DFT results

- Cu2In2S3Se in C2: PBEsol lowest optical phonon at the zone centre (negative if imaginary) 65.70 cm⁻¹
- MoCu in P4/mmm: PBEsol lowest optical phonon at the zone centre (negative if imaginary) 166.2 cm⁻¹
- HfTa3C4 in Pm-3m, +1% biaxial strain in the (111) plane: SevenNet-0 (machine-learned potential) lowest optical phonon at the zone centre (negative if imaginary) 51.78 cm⁻¹
- Na3BrI2 in P4/mmm: LDA (remark: doubtful) lowest optical phonon at the zone centre (negative if imaginary) -37.66 cm⁻¹